CuFeO(PO$_{4}$) in No. 15, species: H2O / DFT (r2SCAN) / energy given off on taking up H2O 0.65 eV per molecule / mass that the first step takes up as H2O 15.6 %
Ni$_{7}$O$_{8}$ in No. 225, species: H2O / r2SCAN+U / energy given off on taking up H2O 0.68 eV per molecule / mass that the first step takes up as H2O 23.4 %